Computed values

bare Ge(001)-2×1 surface, reaction Bi (adatom) + Ge (top layer) → Bi (top layer) + Ge (adatom) (an adatom's exchange into the top layer), 2.56 nm² cell | transition-state theory on rev-vdW-DF2//r²SCAN+rVV10 (remark: not checked against measurements) | log10 k (k in s⁻¹) at 300 °C: 7.1 | log10 k (k in s⁻¹) at 400 °C: 8.0 | log10 k (k in s⁻¹) at 500 °C: 8.6
wurtzite Al0.67Sc0.33N with Ca on 12.5% of the cation sites and compensating vacancies on 4.17% of the N sites, stress-free, one quasi-random Al26Sc16Ca6N46 cell, single domain | r²SCAN (remark: not checked against measurements; linear only in small strains) | stiffness tensor element c<sub>11</sub>: 235 GPa | stiffness tensor element c<sub>12</sub>: 129 GPa | stiffness tensor element c<sub>13</sub>: 113 GPa | stiffness tensor element c<sub>33</sub>: 151 GPa | stiffness tensor element c<sub>44</sub>: 88 GPa
a free-standing (001) film of 6 cation layers cut from non-polar orthorhombic (Pbcn) ZrO2, indexed on a 5.0 × 5.6 × 5.2 Å cell, bare | r²SCAN on r²SCAN+rVV10 geometries (remark: not checked against measurements; the Pbcn crystal isn't quite a minimum; the film left that phase as it relaxed, and what it became depends on the search) | slab energy in excess of the bulk crystal divided by the total area of both surfaces: 1.539 J/m^2 | energy with respect to the bulk monoclinic (P21/c) phase: 577.9 meV per cation | unsigned vacuum potential jump ΔV<sub>vac</sub> between opposite faces: 0.00 eV
IGZO in P2/m, No. 10, defect pair of silicon at the gallium position and silicon at the gallium position, Ga and Zn ordered in rows, charge +2, Ci but nearly C2h symmetry, local vibrational mode: the 8th highest of 8 | r²SCAN | fractional contribution to the mode's kinetic energy from the largest contributor of 4 oxygen atoms 1.66 Å from the defect's silicon: 0.21 | mode kinetic energy fraction on O at 1.66 Å from the defect Si atom (2nd highest value among 4 such neighbors): 0.19 | fractional contribution to the mode's kinetic energy from the 3rd largest contributor of 4 oxygen atoms 1.66 Å from the defect's silicon: 0.17 | fraction of the mode's kinetic energy on one O atom 1.66 Å from the defect Si (4th largest among 4 such O atoms): 0.16 | fractional contribution to the mode's kinetic energy from the defect's other silicon atom: 0.07 | fraction of the mode's kinetic energy on an O atom 1.62 Å from the defect's Si (larger fraction of 2 such atoms): 0.06
freestanding Hf<sub>0.5</sub>Zr<sub>0.5</sub>O<sub>2</sub> membrane with (100) faces and 6 cation layers, derived from the polar oIII polymorph (Pca2_1), polar axis c, Hf and Zr in alternate planes, with 4 H2O taken up on each face per 26 Å² cell | r²SCAN+rVV10 (remark: not checked against measurements) | mean Bader charge of H2O bound to no cations (at the polarization's positive face): 0.00 e
the reaction CCHCHCO* + O* → CCCHCO* + OH* on Mo(110) | RPBE//rev-vdW-DF2 (remark: not checked against measurements) | reaction energy relative to isolated adsorbed species, without coadsorbate interactions: 1.20 eV
(10-10) surface of AlN with one NH<sub>2</sub> group bonded to each outermost aluminum and one hydrogen atom to each outermost nitrogen, band of the antisymmetric deformation of CH3 bonded to C (mixed with the antisymmetric deformation of CH3 bonded to N; scissor of CH2 bonded to C and N; 5 modes per cell) at the reacting site after the step N-H* + Hf(NEtMe)4 → N-Hf(NEtMe)3* + HNEtMe, 0.9 nm² cell | GGA-PBEsol (remark: not checked against measurements; the product may have lower forms) | absolute IR intensity A per cell (E-field perpendicular to the surface): 3.5 km/mol
Sn-doped polar orthorhombic (Pca2_1) HfO<sub>2</sub> with Sn on 3.12% of the cation sites and uncompensated vacancies on 1.56% of the O sites, stress-free, one quasi-random Hf31SnO63 cell, uniform polarization reversal with oxygen crossing the cation planes, through Pbcm | r²SCAN (remark: the same calculation in r2SCAN+rVV10 missed its lab check; real films switch at far lower fields) | theoretical intrinsic coercivity from the steepest slope of the polarization-reversal path, forward: 18.6 MV/cm | backward intrinsic coercive field (maximum-slope estimate from the switching path): 17.2 MV/cm
gas-phase electron-impact dissociative ionization e + S(O)H<sub>2</sub> → H<sub>2</sub>S⁺ + O + 2e | ωB97M-V//ωB97X-D3(BJ) (remark: not checked against measurements) | 0 K thermochemical threshold energy: 13.12 eV
a-SiO<sub>2</sub> (4.1 OH/nm²), reaction [C2H3O2]* + Hf(OtBu)4 → OtBu* + [C2H3O2]Hf(OtBu)3 (Hf(OtBu)4 = tetrakis(tert-butoxo)hafnium) at a full inhibitor layer of acetic acid (bound by AcOH + OH* → C2H3O2* + H2O; 3.4 per nm²), 1.45 nm² cell, gas at 10 Pa | transition-state theory on r²SCAN+rVV10 (remark: not checked against measurements; an unconfirmed saddle; one patch of a glass that a learned potential made; the slab has a lower form; with estimated vibrations) | base-10 logarithm of the Arrhenius A factor for reaction from the adsorbed precursor state in s⁻¹ at 250 °C: 13.1 | log10 of the rate constant from the adsorbed state in s⁻¹ at 250 °C: 1.8
gas-phase reaction cyclo[CH2CH2CH2CH2CH2CH2CH2CH2] → cyclo[CH2CH2CH2CH2CH2CH2CH2CH] + H | a collision-limit estimate on ωB97M-V//PBE0-D3(BJ) with Lindemann falloff (remark: not checked against measurements) | upper bound on the rate constant as log10(k/s⁻¹), 300 °C, 100 Pa N<sub>2</sub>: -18.1
reaction Ru(acac)2(CO)2* → Ru(acac)(CO)2* + acac* on Ru(0001), acac: acetylacetonate | rev-vdW-DF2 (remark: this method missed its lab check; DFT didn't follow the whole path) | reaction barrier measured from the adsorbed reactant: 0.70 eV | apparent activation energy relative to the gas-phase reactant: -2.18 eV
α-alumina in R-3c, No. 167, iron interstitial defect, charge 0, spin 1, about S6 symmetry, nucleus: Fe with 2 Al at 2.13 Å and 6 O at 2.13 Å, part of the defect and with the most spin | HSE | N↑ − N↓ in the atom's Voronoi cell: 1.961 electrons | site-projected net spin of s character (PAW sphere): -0.002 electrons | N<sub>p</sub>↑ − N<sub>p</sub>↓ in the atom's PAW sphere: 0.005 electrons | atomic d spin population ρ<sub>d</sub> (PAW sphere): 1.970 electrons
Ga<sub>2</sub>O<sub>3</sub> with an amorphous structure, one He atom, at one cell's bottleneck, in a ring of 5 Ga and 5 O atoms, centred 1.52 Å from the nearest atom of the undisturbed glass, closest contact He to O 1.98 Å, at the transition state | r²SCAN+rVV10 (remark: a learned potential made the glass) | highest harmonic frequency of the guest (host atoms fixed): 870 cm^-1 | harmonic vibrational frequency of the guest's 2nd highest mode with the glass atoms frozen: 410 cm^-1
gaseous TiF2(OH), name: difluoro(hydroxo)titanium | ωB97M-V//ωB97X-D3(BJ) (remark: not checked against measurements) | vertical ionization potential: 9.09 eV | adiabatic ionisation energy: 8.72 eV | vertical electron affinity EA_v: 0.52 eV | AEA: 0.70 eV | vertical electron detachment energy of the anion: 1.08 eV
the gas-phase dissociative electron attachment e⁻ + Ca(allyl)2 → Ca(allyl)⁻ + allyl | B2GP-PLYP-D3(BJ)//ωB97X-D3(BJ) (remark: not checked against measurements) | 0 K thermochemical threshold energy: 1.71 eV